| crystal | system | method | remark | most stable charge state q with Fermi level at the valence-band maximum of β-Ga2O3 [e] | stable charge state at E_F = CBM of β-Ga2O3 [e] |
|---|---|---|---|---|---|
| an O vacancy with added F near the interface of amorphous SiO2 on β-Ga2O3(-201) | 1.0 Å into the β-Ga2O3 from interface 1 | TASK | one site in one model; shallow levels aren't counted | 1 | -1 |